DFT results

- Ga₂V₂S₅ [#160]: DFT-r2SCAN average volume per atom 19.5 Å³ per atom
- Ba₃RhAs₃ [#194]: DFT-r2SCAN average volume per atom 35.4 Å³ per atom
- CsZr2F9 [I-42m]: r2SCAN+rVV10 ΔHf -3.92 eV/atom
- YV₄O₈ [#14], element: Li: DFT-r2SCAN average binding energy of interstitial Li 1.72 eV, average Li intercalation voltage 1.72 V, ΔV/V0 on Li insertion 2.2 %, energy of the Li-filled structure relative to competing phases 18 meV/atom, maximum strain on full Li insertion 1.2 %
- Cr5B4 [P6/mmm]: DFT-r2SCAN site magnetic moment (max.) 1.71 μB, magnetisation μ0M 0.29 T, spin polarization ratio at the Fermi energy (absolute value) 5 %, energy of the lowest non-ferromagnetic order relative to the ferromagnetic state 54 meV per magnetic atom
- AlPO₃ [#146]: DFT-r2SCAN total magnetic moment per atom 0.00 μB/atom
- C14 Ta₂Ni₃Si: DFT-r2SCAN ΔHf -0.51 eV/atom
- Y₂Si₅ [#123]: DFT-r2SCAN total magnetic moment per atom 0.00 μB/atom
- Mg₄Sc₅Ti₃S₁₆ [#166]: DFT-r2SCAN (remark: the magnetic order is undecided) site magnetic moment (max.) 0.81 μB, magnetisation μ0M 0.06 T, energy of the lowest non-ferromagnetic order relative to the ferromagnetic state 0.0 meV per magnetic atom
- Co₃Ni₄Pt(201) surface [#123]: DFT (LDA) work function 5.50 eV
- Sr₂FeAuS₄ [#26]: DFT-r2SCAN site magnetic moment (max.) 3.39 μB, magnetisation μ0M 0.00 T
- CuFe₂HfC₂O₄F₁₂(101̄) surface [#15]: r2SCAN+rVV10 (remark: perhaps lowered by a distortion) surface formation energy 0.47 J m⁻²
- GaTiN [#64]: DFT-r2SCAN ΔHf -1.24 eV/atom
- YPd3Bi3 [P63/mmc]: r2SCAN+rVV10 volumetric mass density 10.89 g/cm^3, decomposition energy (negative if stable) 200 meV/atom, E_coh 4.04 eV/atom, density of states at the Fermi level 0.55 per eV per atom
- LiTaNb₂N₄(111) surface [#58]: DFT-r2SCAN surface formation energy 2.37 J m⁻²
- MgNb₂N₄ [#46]: DFT-r2SCAN volumetric mass density 5.10 g/cm^3, decomposition energy (negative if stable) 59 meV/atom, E_coh 5.95 eV/atom
- Mo₅N₄ [#59]: DFT-r2SCAN total magnetic moment per atom 0.00 μB/atom
- HfMnAs(112) surface [#62]: DFT-r2SCAN work function 3.98 eV
- CuFeO₂ [#131]: DFT-HSE06 ΔHf -1.22 eV/atom [experiment: CuFeO2 (hexagonal): formation enthalpy = -513 kJ/mol, or -1.329 eV/atom (298 K)]
- CuGa₂VN₄ [#31]: DFT-r2SCAN average volume per atom 11.2 Å³ per atom
- Y₂O₂(CN₂) [#71]: AFQMC on cohesion (against r2SCAN) change in cohesive energy on going from DFT to auxiliary-field QMC 0.02 eV/atom
- Sm2Co2Si2B [C2/m]: a learned potential, on a structure that the potential relaxed and DFT didn't equilibrium volume V0 from ML force field relaxation only (no DFT relaxation) 16.02 Å³ per atom, ΔEf with both energy and relaxation from an ML potential instead of DFT -0.664 eV/atom, machine-learned force field energy above the hull of competing phases (MLFF-optimised geometry, not optimised by DFT) 40 meV/atom
- Fe₃VS₄ [#186]: r2SCAN+rVV10 ΔHf -0.73 eV/atom
- BeB₂O₄ [#2]: DFT-HSE06 calculated minimum direct band gap 9.53 eV
- Nb₃Te₄(213̄0) surface [#176]: r2SCAN+rVV10 surface formation energy 0.78 J m⁻²
- BaTe₂O₇ [#15]: DFT-r2SCAN volumetric mass density 6.33 g/cm^3, decomposition energy (negative if stable) 7 meV/atom, E_coh 4.19 eV/atom
- hexagonal FeGe [P6/mmm], (20-21) surface: DFT-r2SCAN work function 4.52 eV
- Li₂Al₂CrO₅ [#12]: r2SCAN+U site magnetic moment (max.) 3.05 μB, magnetisation μ0M 0.52 T
- Sr₄Ca₄Ti₃Ge₅O₂₄(001) surface [#88]: DFT-r2SCAN surface formation energy 1.29 J m⁻²
- Cr₄CH₂ [#55], spin polarization neglected: DFT-r2SCAN average volume per atom 7.9 Å³ per atom
- Nb₄V₃Mn₁₁(101) surface [#123]: DFT-PBEsol surface formation energy 2.97 J m⁻²
- Hf₆AlP₂ [#130]: r2SCAN+rVV10 average volume per atom 18.2 Å³ per atom